harmonic transition-state theory on rev-vdW-DF2 run on reaction Rh(CH2CHCHCH2)(Cp)* → Rh(Cp)* + CH2CHCHCH2* on Rh(111) precovered with 10.2 O per nm², 1.57 nm² surface supercell (remark: this method missed its lab check on clean surfaces' barriers; an adsorbate's ring lies on the surface, and has nearly left its metal; DFT didn't follow the whole path; may be too fast, as any rise to the separated fragments isn't counted) finished: log10(kf/s⁻¹) at 200 °C = 3.1, log10(kf/s⁻¹) at 300 °C = 5.3, log10(kf/s⁻¹) at 400 °C = 6.9
harmonic transition-state theory on optB88-vdW//rev-vdW-DF2 run on reaction AlH3(N(CH3)3)* → AlH3* + N(CH3)3* on Mo(110) precovered with 2.3 (Cp) per nm², 1.75 nm² surface supercell (remark: the same calculation in rev-vdW-DF2 missed its lab check on clean surfaces' barriers; it may split as it lands; may be too fast, as any rise to the separated fragments isn't counted) finished: log10(kf/s⁻¹) at 200 °C = 4.7, log10(kf/s⁻¹) at 300 °C = 6.3, log10(kf/s⁻¹) at 400 °C = 7.4
harmonic transition-state theory on RPBE//rev-vdW-DF2 run on the reaction Ru(dmbd)(CO)3* → Ru(CH3C(CH)C(CH2)CH3)(CO)3* + H* on Ru(0001) precovered with 3.8 NH per nm², 1.59 nm² cell, dmbd: 2,3-dimethylbutadiene (remark: a ligand is bound by another atom than usual; DFT didn't follow the whole path; may be too fast, as any rise to the separated fragments isn't counted) finished: log10(kf/s⁻¹) at 200 °C = 7.5, log10(kf/s⁻¹) at 300 °C = 8.6, log10(kf/s⁻¹) at 400 °C = 9.4
harmonic transition-state theory on optB88-vdW//rev-vdW-DF2 run on Ir(cod)(a) → Ir(cyclo[CCH2CH2CHCHCH2CH2CH])(a) + H(a) on the Ir(100) facet, cod: 1,5-cyclooctadiene (remark: the same calculation in rev-vdW-DF2 missed its lab check on barriers) finished: log10(kf/s⁻¹) at 200 °C = 6.7, log10(kf/s⁻¹) at 300 °C = 7.7, log10(kf/s⁻¹) at 400 °C = 8.4, log10 of the reverse reaction rate per site in s⁻¹ at unit coverages and 300 °C = 6.6